Simulation summary

- 3C-SiC (F-43m), Ni on Si's site, 3C polytype, charge 0, spin 1, about Cs symmetry, nucleus: Si with 4 C at 1.88 to 1.90 Å, 3.09 Å from the atom with the most spin: hybrid DFT (HSE06) (remark: the isotropic part lacks core polarization) principal ²⁹Si hyperfine value (smallest in size) -7.09 MHz, principal ²⁹Si hyperfine value (middle in size) -7.73 MHz, principal ²⁹Si hyperfine value (largest in size) -8.28 MHz